Task: estimate the r2SCAN meta-GGA result for tetragonal GeP2Sr (I-42d).
Answer: mean atomic volume 24.3 A^3/atom

Task: estimate the HSE06+BSE result for hexagonal BrF2Rb (P6_3/mmc) (+1.5% shear strain between [0001] and [1-100]).
Answer: Eb (lowest direct exciton) 3.674 eV and optical gap (lowest bright exciton) 3.072 eV

Task: estimate the r2SCAN meta-GGA result for orthorhombic In4OSTe4 (Imm2).
Answer: calculated energy band gap 0.87 eV

Task: estimate the r2SCAN meta-GGA result for Mn2IrSn (F-43m) (remark: not the ground state).
Answer: ΔHf -0.21 eV atom⁻¹

Task: estimate the r2SCAN meta-GGA result for Ba2AuIn3 (Cm) (+1.5% biaxial strain in the (001) plane).
Answer: density of states within about 0.2 eV of the Fermi energy 0.641 states/eV per atom, strain energy 2.889 meV/atom and ⟨σ∥⟩ (tension positive) 0.975 GPa

Task: estimate the vdW-DF3-opt2 result for Cs4PdPtH4 (Cmmm).
Answer: highest Gamma-point phonon wavenumber of the calculated cell 1930 cm-1 and ΔE_mix vs. I4/mmm Cs2PdH2 and I4/mmm Cs2PtH2 -0.345 meV/atom

Task: estimate the DFT-LDA result for trigonal Cd5MgS2Te4 (P3m1).
Answer: ΔHf -0.52 eV atom⁻¹

Task: estimate the SevenNet-0 (machine-learned potential) result for cubic TaTiW2 (Fm-3m).
Answer: polycrystalline shear modulus in the Voigt-Reuss-Hill approximation 37.66 GPa, Young's modulus (Voigt–Reuss–Hill average) 106.7 GPa, elastic stiffness coefficient c11 267.6 GPa, elastic stiffness coefficient c12 184.4 GPa, elastic stiffness coefficient c44 35.25 GPa and Poisson's ratio (Voigt–Reuss–Hill average) 0.416

Q: What does r2SCAN meta-GGA give for monoclinic CoFe2Ni3 (P2/m)?
A: The minimum optical phonon frequency ω_min at the Γ point (imaginary modes negative) is 120.1 cm-1.

Task: estimate the MS2 result for C54-Si2Ti (-1% biaxial strain in the (010) plane).
Answer: density of states within about 0.2 eV of the Fermi energy 0.345 states/eV per atom

Task: estimate the SevenNet-0 (machine-learned potential) result for orthorhombic AgPdSc2 (Immm).
Answer: mean atomic volume 19.3 A^3/atom

Task: estimate the r2SCAN meta-GGA result for Ca2AgSn (Fm-3m).
Answer: mean atomic volume 26.5 A^3/atom

Q: What does DFT (PBEsol) give for orthorhombic Hg3S2Te2Zn (Pmm2) (-2.4% biaxial strain in the (001) plane)?
A: The strain energy is 5.087 meV/atom and the ⟨σ∥⟩ (tension positive) is -1.231 GPa.

Task: estimate the r2SCANh result for orthorhombic AlAsIn4P4 (Imm2) (+3% biaxial strain in the (010) plane, other dimensions held).
Answer: calculated Eg (direct) 1.290 eV, strain energy 22.79 meV/atom and ⟨σ∥⟩ (tension positive) 4.577 GPa

Q: What does TM give for rhombohedral CaSScSe (R3m)?
A: The mean atomic volume is 21.1 A^3/atom.

Q: What does PET-OMat-S (machine-learned potential) give for CsCo2P2 (I4/mmm)?
A: The ΔHf is -0.59 eV atom⁻¹.